r²SCAN+rVV10 predicts that hydridodimethylaluminium adsorbed on a full inhibitor layer of butanethiol (bound by BuSH → C4H9S* + ½ H2; 5.6 per nm²) on pristine (100) surface of TiN (in-plane cell area 1.78 nm²) (remark: not checked against measurements; its electronic state is in doubt; the reference layer relaxed to a lower form) has an adsorption energy for molecular (undissociated) adsorption, negative if favorable of -0.37 eV. optB88-vdW//r²SCAN+rVV10 gives HfCl4 adsorbed on a full inhibitor layer of butylsilane (bound by SiH3(nBu) → SiC4H11* + ½ H2; 4.7 per nm²) on clean (110) surface of tungsten (in-plane cell area 1.48 nm²) (remark: not checked against measurements) an adsorption energy for molecular (undissociated) adsorption, negative if favorable of -0.49 eV. rev-vdW-DF2//r²SCAN+rVV10 predicts that (cyclopentadienyl)tris(dimethylamido)hafnium adsorbed on a full inhibitor layer of butyltrihydroxysilane (bound by Si(nBu)(OH)3 → SiC4H11O3* + ½ H2; 5.1 per nm²) on clean (0001) surface of ruthenium (in-plane cell area 1.57 nm²) (remark: not checked against measurements) has an adsorption energy for molecular (undissociated) adsorption, negative if favorable of -0.64 eV. optB88-vdW//r²SCAN+rVV10 gives tetrakis(dimethylamido)hafnium adsorbed on a full inhibitor layer of butanethiol (bound by BuSH → C4H9S* + H*; 0.8 per nm²) on bare amorphous HfO2 surface (in-plane cell area 1.19 nm²) (remark: not checked against measurements; one patch of a glass that a learned potential made) an adsorption energy for molecular (undissociated) adsorption, negative if favorable of -3.09 eV. rev-vdW-DF2//r²SCAN+rVV10 gives methoxo(methyl)bis(methylcyclopentadienyl)hafnium adsorbed on (101) surface of α-cristobalite SiO2 with an areal chlorine density of 4.9 nm⁻² (in-plane cell area 1.63 nm²) (remark: not checked against measurements) an adsorption energy for molecular (undissociated) adsorption, negative if favorable of -0.57 eV. r²SCAN+rVV10 gives bis(2,4-dimethylpentadienyl)ruthenium adsorbed on a full inhibitor layer of butanethiol (bound by BuSH → C4H9S* + ½ H2; 6.1 per nm²) on clean (111) surface of copper (in-plane cell area 1.48 nm²) (remark: not checked against measurements) an adsorption energy for molecular (undissociated) adsorption, negative if favorable of -0.41 eV.